Computed values

We ran r²SCAN on a chemically disordered alloy of Gd₀.₃₇₅Sc₀.₆₂₅AlO₃ (space group Pnma, orthorhombic) and found that its volume is 10 Å³/atom. When Fe2Nb5VSe20 (space group Pm) is calculated with r²SCAN+rVV10, the layer thickness between outermost nuclei is 7.72 Å, the layer spacing in the crystal is 8.31 Å and the shortest contact between layers is 3.13 Å. We ran HSE on a Mg-on-Pr substitution (Mg_{Pr}) in NaO₈PrSe₂ (space group P1̄, triclinic) (remark: 4f levels left out) and found that its transition level above valence band (+1/-1) is 0.77 eV and its transition level below conduction band (+1/-1) is 5.01 eV. When Zn at infinite dilution in rock-salt vanadium nitride (space group Fm3̄m, cubic) is calculated with r²SCAN (remark: it replaces V), the heat of solution at saturation is 1.36 eV and the change of volume is 1.2 Å³ per solute atom.